First-principles data

the aqueous cleavage of the Si-O bond of SiF3-OSiH3 (a cluster model of SiO2) by HF2⁻, 4 further explicit waters, etchant at 1 mol/L, an alternative to the lowest path found, associative path by PBE0-D3(BJ)/SMD//B3LYP-D4 (remark: this method missed its lab check) => Gibbs free energy barrier at 25 °C (largest rise from the reactants or any preceding minimum) 31.2 kJ/mol
Ru(0001)-(2×2) with 0.25 ML of O in hcp sites, C atom (in C4H11NSi; bonded to 3 H and C; 1.7 Å above the adsorbate-free surface's top heavy atom) of reacted SiH3(NEt2) (split into C4H11NSi (on O and Ru) and 2 × H (on Ru)), surface concentration Γ = 0.99 nm⁻² by r2SCAN+rVV10 (remark: other products may be lower) => shortest C–H bond 1.09 angstrom, longest C–H bond length 1.12 angstrom, interatomic distance between bonded C atoms 1.52 angstrom
low-cristobalite SiO2(101) (single-silanol coverage: 4.9 nm⁻²), band of the bend of CH bonded to two C and Hf (the highest in wavenumber of 4 such; 2 modes per cell) at the reacting site after the step O-H* + Hf(MeCp)2Me(OMe) → O-Hf(MeCp)2Me* + MeOH, cell area 1.6 nm² by r2SCAN+rVV10 (remark: not checked against measurements; the product may have lower forms) => integrated IR absorption intensity per cell, polarised along the surface normal 3.2 km/mol
a-InGaZnO (In:Ga:Zn = 1:3:6), O atom (bonded to 1 In and 2 Ga; 3.68 Å from the defect) at interstitial H (charge +1; as a hydroxyl; nearest metals Zn at 2.5 Å, Ga at 2.7 Å, In at 2.8 Å, Zn at 3.0 Å and Zn at 3.1 Å) by HSE06 on r2SCAN geometries (remark: such values missed their lab check; a learned potential made the glass) => NQCC C_Q for ¹⁷O 6.13 MHz
GaF3(01-12) with a single GaF3 unit added, reaction Ga* + 3 F* + 2 HNMe2(g) → GaF(NMe2)2(g) + 2 HF(g) at the added Ga atom (originally bonded to 6 F), 2.01 nm² surface cell by RPBE//r2SCAN+rVV10 (remark: r2SCAN+rVV10 missed its lab check on which materials etch) => overall energy of reaction per atom etched 1.92 eV
gallium aluminum nitride GaAl7N8 (No. 8), vanadium dopant on a gallium site, ordered phase of the alloy by HSE06 (remark: this method missed its lab check on levels) => spectral width of the emission at room temperature (e⁻ capture, initial q = +1) 0.68 eV
YAG (Y3Al5O12), point defect Co_Y by HSE06 (remark: this method missed its lab check on levels) => 0–0 transition energy for electron capture starting from charge state 0 4.49 eV, reorganisation energy λ for electron capture by a centre of charge 0 1.10 eV, mean energy of the phonons coupled to electron capture by a center of charge 0 71 meV, lower bound on the electron–phonon coupling strength (Huang–Rhys S) for electron capture at defect charge 0 15.5, classical energy barrier to non-radiative electron capture by the defect in charge state 0 2.60 eV, PL band maximum ħω_max for radiative capture of a CBM electron in charge state 0 3.39 eV
one V atom on a free-standing octahedral (1T) HfSe2 monolayer missing one Se atom from its upper face by r2SCAN+rVV10 (remark: this method missed its lab check; may not be converged) => saddle-point energy for permeation relative to the free atom -1.40 eV, energy relative to bulk V at the transition state for passing through 3.51 eV, transition-state energy for passing through the sheet, relative to an adatom on the pristine sheet 1.61 eV
GaAs(110) with one OH on each top Ga and one H on each top As, with adsorbed CF2, coverage 0.74 per nm², reacted: CHOF2 (with OH from the surface, on Ga) by rev-vdW-DF2//r2SCAN+rVV10 (remark: not checked against measurements; the surface is metastable, as it has a lower form; other products may be lower) => reactive adsorption energy E_ads vs. gas-phase adsorbate (more negative = stronger binding) -2.27 eV
monoclinic HfO2, point defect Pb_Hf, charge -1, spin 1/2, about C1 symmetry, nucleus: O with 3 Hf at 2.12 to 2.19 Å and 1 Pb at 2.30 Å, 2.3 Å from the atom with the most spin by r2SCAN on HSE06 geometries (remark: this charge is never the stable one) => nuclear quadrupole coupling constant of ¹⁷O -1.00 MHz, Voronoi spin population of the atom 0.107 electrons
hexagonal GaN, Fe_Ga-Li_Ga pair, charge +1, spin 3, about Cs symmetry, nucleus: Fe with 4 N at 1.84 to 1.95 Å, part of the defect and with the most spin by r2SCAN on HSE06 geometries (remark: may be spin-contaminated) => Voronoi spin population of the atom 3.492 electrons
SiH3Cl* → SiH2Cl* + H* on Si-terminated C54-TiSi2(111) with preadsorbed CH3CH(CH3)O at 4.4 nm⁻², surface cell area 1.36 nm² by harmonic transition-state theory on RPBE//rev-vdW-DF2 (remark: the layer has a lower arrangement that the search missed; the surface itself rearranges; counts from the reactant's rearranged layer; the top may be too high, as its layer is in a higher form than the reactant's; the search may have missed a lower arrangement of the layer; any barrier to entering the layer is left out) => log10 γ (reaction probability per gas-phase collision with the surface, no blocking by the layer, 300 °C) -18.3
Ge-I, N_Ge-O_i pair, at the measured lattice, charge 0, spin 1/2, about C1 symmetry, nucleus: Ge with 4 Ge at 2.45 Å, 4.01 Å from the atom with the most spin by PBEsol on HSE06 geometries => Voronoi spin population of the atom 0.033 electrons
a-InGaZnO (In:Ga:Zn = 10:1:1), O atom (bonded to 3 In at 2.01 to 2.19 Å), sample 6, generated by quenching, no defect introduced by LAK on r2SCAN geometries (remark: such values missed their lab check; a learned potential made the glass) => NQCC C_Q for ¹⁷O -3.27 MHz
gas-phase abstraction Ir(cod)Cp + CH3 → Ir(cyclo[CH2CH2CHCHCH2CHCHCH])Cp + CH4, cod: 1,5-cyclooctadiene by PBE0-D3(BJ)//ωB97X-D3(BJ) (remark: the same calculation in ωB97M-V missed its lab check on transition metals' reaction enthalpies) => molar reaction enthalpy ΔrH at T = 298 K -58.1 kJ/mol
P-decorated Σ7(321)/[-111] STGB in fcc-Ir, solute in place of Ir, solute density per area 3.62 nm⁻² by r2SCAN + Landauer transport (remark: this method missed its lab check on pure metals' clean boundaries; the solute changed the boundary's structure; may not be converged) => RA_doped − RA_clean 0.043 fΩ m², area-specific resistance 0.798 fΩ m², electron reflection coefficient R (mean) 61.5 %, conductance per area from the Landauer formula 0.7708 ×10¹⁵ S/m²